Calculated properties

r2SCAN+D3(BJ) gives TaSe2H (R3m) (remark: without LO-TO splitting) a highest-frequency Γ mode without LO–TO splitting of 1273 cm⁻¹.
HSE06+D3(BJ) gives AlCuCOCl4 (P-1) a calculated band gap of 5.5 eV.